First-principles data

r2SCAN run on ZrCuSn2 (space group No. 129) finished: CIELAB lightness L* = 78, redness (a*) = 1, CIELAB b* (+ yellow, − blue) = 0.00, C*_ab = 1
r2SCAN run on PdSnSe (space group Pca21) finished: interband imaginary permittivity ε″ at 3 eV = 18, interband imaginary permittivity ε″ at 5 eV = 7.2